Simulation summary

When ordered AlP0.2As0.4Sb0.4 (space group No. 160) is calculated with r2SCAN (remark: without LO-TO splitting), the highest phonon wavenumber at q = 0 (without LO–TO splitting) is 430 cm^-1. We ran r2SCAN on MgLu2GeO6 (space group No. 146) (-1.2% equibiaxial strain in (0001)) (remark: without LO-TO splitting) and found that its highest phonon wavenumber at q = 0 (without LO–TO splitting) is 704 cm^-1. When CsHO (space group No. 36) (-1.5% equibiaxial strain in (001)) is calculated with r2SCAN (remark: without LO-TO splitting), the highest phonon wavenumber at q = 0 (without LO–TO splitting) is 3617 cm^-1. We ran r2SCAN on NaScPb2O6 (space group No. 146) (remark: without LO-TO splitting) and found that its highest phonon wavenumber at q = 0 (without LO–TO splitting) is 588 cm^-1. We ran SevenNet-l3i5 (machine-learned potential) on BaMoBiO6 (space group No. 149) (remark: without LO-TO splitting) and found that its highest phonon wavenumber at q = 0 (without LO–TO splitting) is 691 cm^-1. We ran r2SCAN on ordered Sr0.5Ca0.5RuSi0.25Ge0.75 (space group No. 107) (+2.4% equibiaxial strain in (001)) (remark: without LO-TO splitting) and found that its highest phonon wavenumber at q = 0 (without LO–TO splitting) is 345 cm^-1. When tetrarooseveltite (BiAsO4) (-1.5% (110) biaxial strain, out-of-plane dimension fixed) is calculated with PBEsol (remark: without LO-TO splitting), the highest phonon wavenumber at q = 0 (without LO–TO splitting) is 796 cm^-1. When KLi2F3 (space group No. 71) (+1.6% equibiaxial strain in (010)) is calculated with LDA (remark: without LO-TO splitting), the highest phonon wavenumber at q = 0 (without LO–TO splitting) is 488 cm^-1.